Computed values

According to r2SCAN, Sr5VSb4 (C2) has an atomic volume of 33.9 Å³/atom.

At the r2SCAN level, B2BaC2(101) surface (I4/mcm) shows a valence band maximum below the vacuum level of 3.10 eV.

At the r2SCAN level, CGeSn (P-1) shows a formation energy from the elements of 0.05 eV per atom.

At the PBEsol level, the (100) surface of MnRhAl2 (I4/mmm) shows a work function φ of 4.80 eV.

At the r2SCAN level, orthorhombic Ca2Si (Pnma) shows an atomic volume of 27.5 Å³/atom.

At the r2SCAN level, GaGe3N5 (Pnma) shows an atomic volume of 12.4 Å³/atom.

According to r2SCAN, Co3MoN4(010) surface (Pmn2_1) has a specific surface energy of 1.04 J/m^2.

According to the RPA on a reaction (on r²SCAN's orbitals), HfNiH3 (Cmcm) (reaction: emptying_H2) has a mean ΔE_RPA for complete H2 loss of 0.47 eV per molecule.

At the r2SCAN level, FeMoNaO5 (C2/c) shows a max. atomic moment of 3.62 Bohr magnetons, a saturation magnetic polarisation Js of 0.00 T and an energy by which FM order is favored over the best competing order of -254 meV per magnetic atom.

At the r2SCAN level, CrGeY6 (Pmmn) shows a formation energy from the elements of -0.22 eV per atom.

According to r2SCAN, diiron triselenide (P-3m1) has a net magnetic moment μ of 0.47 Bohr magnetons per atom.

According to r²SCAN+rVV10, lead disulfide(10-10) surface (P-3m1) has a specific surface energy of 0.25 J/m^2.

According to r²SCAN+U, GaO3Ti (C2) has a max. atomic moment of 0.66 Bohr magnetons, a saturation magnetic polarisation Js of 0.00 T and an energy by which FM order is favored over the best competing order of -17 meV per magnetic atom.

At the r2SCAN level, silicon diphosphate (P2_1) shows an elastic shear modulus of 69 GPa and a Young's modulus of elasticity of 171 GPa.

At the r2SCAN level, Cu2O3Ru (P-1) shows an atomic volume of 11.4 Å³/atom.

According to r2SCAN, FeTaO4 (Cm) has a net magnetic moment μ of 0.00 Bohr magnetons per atom.

According to r²SCAN+DMFT at 600 K with a fixed double counting, paramagnetic, Fe6NbSb4Ti3 (Cmm2) (double counting: fixed, bands: r2scan, kelvin: 600) has a PM-state E_gap (DMFT) of 0.0 eV, a maximum persistent local magnetic moment along one axis in the paramagnetic state (DMFT) of 0.73 Bohr magnetons and a largest DMFT instantaneous on-site magnetic moment (z component) of 1.74 Bohr magnetons.

At the optB86b-vdW level, Cl7I2Sb (P-1) shows a mass density of 3.21 g/cc and a ΔE vs. competing phases of 56 meV atom⁻¹.

At the r2SCAN level, B4IrOs3 (P-6m2) (spin-restricted) shows a bulk modulus K of 361 GPa.

At the r²SCAN+U level, CuNi2CrO6 (P-1) shows a formation energy from the elements of -1.28 eV per atom.

At the r2SCAN level, MgN3YZr(023) surface (Cmcm) shows a valence band maximum below the vacuum level of 2.82 eV.

At the r²SCAN+rVV10 level, AsBiIn5Sb3 (R3m) shows a net magnetic moment μ of 0.00 Bohr magnetons per atom.

At the r²SCAN+U level, Ti2Si2O7 (P-1) shows a formation energy from the elements of -3.15 eV per atom.

At the r2SCAN level, the (100) surface of beta-cristobalite SiO2 (I-42d) (another cut) (remark: may be polar) shows a specific surface energy of 3.25 J/m^2. Experimentally, SiO2 (amorphous) has a mean surface energy of 0.26 J/m² (296 K, total surface energy, anhydrous, heat of solution).

At the r2SCAN level, CrMoN5Sc2 (P-1) shows an atomic volume of 11.3 Å³/atom.

At the r²SCAN+rVV10 level, As2CdSr2(130) surface (Cmc2_1) shows a specific surface energy of 0.78 J/m^2.

According to PBEsol+DMFT at 600 K with a fixed double counting, paramagnetic, Co2Mg3 (P4_132) (double counting: fixed, bands: pbesol, kelvin: 600) has a PM-state E_gap (DMFT) of 0.0 eV, a DMFT mass renormalization of 1.94, a Sommerfeld coefficient γ per formula unit from DMFT of 37.9 mJ/(mol K²), a maximum persistent local magnetic moment along one axis in the paramagnetic state (DMFT) of 0.61 Bohr magnetons and a largest DMFT instantaneous on-site magnetic moment (z component) of 1.46 Bohr magnetons.

At the r2SCAN level, YInN2 (P3m1) shows an atomic volume of 15.1 Å³/atom.

At the r2SCAN level, the (113) surface of TaMn3Pd12 (P4/mmm) shows a specific surface energy of 1.74 J/m^2.

According to r2SCAN, LuNi4Sn2(111) surface (I4/mcm) (spin-restricted) has a work function φ of 4.32 eV.

According to HSE06, NbNi2O5 (P-1) has a calculated minimum direct energy gap of 2.32 eV and a mass density of 5.73 g/cc.

At the r2SCAN level, AgF7Sr2 (P-1) shows a formation energy from the elements of -3.02 eV per atom.